DFT results

Compound	Symmetry	System	Method	Result
Zr3MoRh2	P4/mmm, #123	neutral Mo-on-Zr antisite defect (8-fold site), 24-atom cell	DFT-PBEsol	density of states within about 0.4 eV of the Fermi energy 0.878 states/eV per atom
Ca2Pt3CuAl4	P-4m2, #115	neutral Ca-on-Pt antisite defect (5-fold site), 30-atom cell	DFT-HSE06	density of states within about 0.4 eV of the Fermi energy 0.376 states/eV per atom
Mo2CuAl9	P312	neutral C interstitial, 36-atom cell	DFT-r2SCAN	density of states within about 0.4 eV of the Fermi energy 0.328 states/eV per atom
Y6Au4AlGa	I4/mmm	-	r2SCAN+SOC	density of states within about 0.4 eV of the Fermi energy 0.525 states/eV per atom
Be4B	P4/nmm, #129	Zn dopant on a Be site (11-fold site), 12.5% Zn	v2-sregTM	density of states within about 0.4 eV of the Fermi energy 0.101 states/eV per atom
Mg2Hf2Pt3	R-3m, #166	Zr dopant on a Hf site, 1 in 8	r2SCAN+D3(BJ)-ATM	density of states within about 0.4 eV of the Fermi energy 0.420 states/eV per atom
TiNbMoGa	P4mm, #99	neutral Nb-on-Ti antisite defect, 32-atom cell	DFT-HSE06	density of states within about 0.4 eV of the Fermi energy 0.344 states/eV per atom
CaRu2P2	I4/mmm, #139	neutral C interstitial, 25-atom cell	DFT (LDA)	density of states within about 0.4 eV of the Fermi energy 0.348 states/eV per atom
SrCa2Au	P4mm, #99	-	DFT-PBEsol	density of states within about 0.4 eV of the Fermi energy 0.878 states/eV per atom
Mg3InO	Pm-3m	-	mBEEF	density of states within about 0.4 eV of the Fermi energy 0.300 states/eV per atom
PtAu3	Pmm2	neutral C interstitial, 32-atom cell	vdW-DF-C09	density of states within about 0.4 eV of the Fermi energy 0.399 states/eV per atom
Rb2VBr6	Fm-3m, #225	neutral Xe interstitial, 36-atom cell	DFT-PBEsol	density of states within about 0.4 eV of the Fermi energy 0.421 states/eV per atom; spin polarization near E_F 99.64 %; total spin moment per cell 6 μB; largest on-site spin moment 1.529 μB
Y2ScNiCu2Al3	Amm2, #38	Cd dopant on a Cu site, 1 in 8	HISS	density of states within about 0.4 eV of the Fermi energy 0.495 states/eV per atom
Sc5Ge3	P63/mcm, #193	Hf dopant on a Sc site (8-fold site), 1 in 20	r2SCAN+SOC	density of states within about 0.4 eV of the Fermi energy 0.599 states/eV per atom
Co5Pd2Ni	R3m, #160	Al dopant on a Co site (site 2 of 5), 20% Al	MS-B86bl	density of states within about 0.4 eV of the Fermi energy 0.924 states/eV per atom; spin polarization near E_F -58.54 %; total spin moment per cell 8.055 μB; largest on-site spin moment 1.930 μB
Ti6AuGa5	Immm, #71	Ta dopant on a Ti site (next to 2 Au, 6 Ga and 4 Ti), 1 in 18	DFT-HSE06	density of states within about 0.4 eV of the Fermi energy 0.546 states/eV per atom
TaIrCoAl	P4mm	-	TASK	density of states within about 0.4 eV of the Fermi energy 0.555 states/eV per atom
Ru2IrNiAl4	R-3m, #166	-	BLYP	density of states within about 0.4 eV of the Fermi energy 0.201 states/eV per atom
ZrTiWTe6	P312	-	DFT (LDA)	density of states within about 0.4 eV of the Fermi energy 0.591 states/eV per atom
Mo3B2	P4/mbm, #127	Cu dopant on a Mo site (12-fold site), 1 in 18	WC	density of states within about 0.4 eV of the Fermi energy 0.492 states/eV per atom
Ca4MgAg3	P4/mmm, #123	-	DFT (LDA)	density of states within about 0.4 eV of the Fermi energy 0.740 states/eV per atom
BaCaMg	I4mm, #107	Ag dopant on a Mg site, 1 in 9	BEEF-vdW	density of states within about 0.4 eV of the Fermi energy 1.100 states/eV per atom
SrIr5Zn7	C2, #5	neutral Ir-site vacancy (next to 4 Ir and 6 Zn), 26-atom cell	DFT-PBEsol	density of states within about 0.4 eV of the Fermi energy 0.552 states/eV per atom
RuPtNi3Al5	P4mm	Fe substituting for Al (site 2 of 5), 1 in 20	DFT-PBEsol	density of states within about 0.4 eV of the Fermi energy 0.475 states/eV per atom; spin polarization near E_F -11.36 %; total spin moment per cell 3.17 μB; largest on-site spin moment 2.693 μB